Calculations on tetragonal ordered PdIrSi0.75Ge0.25 (space group I4mm, No. 107) with LDA yield a mean density of states in a window of roughly ±0.4 eV centred on EF of 0.551 states/eV per atom.
Calculations on tetragonal Mn2RuGa (space group P4/mmm, No. 123) (at 8 GPa) with TM yield a mean density of states in a window of roughly ±0.4 eV centred on EF of 0.631 states/eV per atom and a maximum site-projected spin moment of 3.058 μ_B.